Formula; Theory; Remark; Thermodynamic energy threshold E_thr at 0 K [eV]
dissociative electron attachment to gas-phase WF2Cl2 yielding WF2Cl⁻ + Cl; r2SCAN-D4//ωB97X-D3(BJ); not checked against measurements; 2.68
electron-induced ionization and fragmentation of an isolated As(CF3)3 molecule into a rearranged As(CF3)2⁺ ion and a neutral CF3 fragment (2 outgoing electrons); r2SCAN-D4//ωB97X-D3(BJ); not checked against measurements; 11.39